DFT results

Zn7S3Te4 (R3m, No. 160) / Stillinger-Weber (force field) / softest optical mode frequency at q = 0 (negative if unstable) 30.19 1/cm
Ba3CaSe4 (P4/mmm) / DFT-LDA / softest optical mode frequency at q = 0 (negative if unstable) 38.35 1/cm
TaNb2VN4 (Pmm2), at 3 GPa / GGA-PBEsol / softest optical mode frequency at q = 0 (negative if unstable) 186.9 1/cm
HfAu2 (I4/mmm, No. 139), at 3 GPa / WC / softest optical mode frequency at q = 0 (negative if unstable) 112.9 1/cm